At the HLE17 level, InGaTe3 (space group P21/m) shows a computed E_gap of 0.5 eV.

According to PBEsol+D3, Ga4P3Bi (space group P-43m) has a computed E_gap of 0.0 eV.

At the HSE06 level, Cd3Mn3Se4Te2 (space group P3m1) (remark: not the ground state) shows a computed E_gap of 0.8 eV.

According to TM, TiMoPtNi (space group Pmmm) has a computed E_gap of 0.0 eV.

According to HSE06, MnIn2S2Se2 (space group P1) (cell parameters taken from MnGa2S2Se2) has a computed E_gap of 2.0 eV.

According to HSE06, Ti2Rh (space group I4/mmm) (-2.4% biaxial strain parallel to (001)) has a computed E_gap of 0.0 eV. As measured, unstrained Ti2Rh (phase not stated) has a band gap of 0 eV (a metal, no gap).

According to sX-LDA, rubidium niobate (space group P4mm) has a computed E_gap of 2.9 eV.

According to OFR2, Ti2TaMo3 (space group Cmmm) has a computed E_gap of 0.0 eV.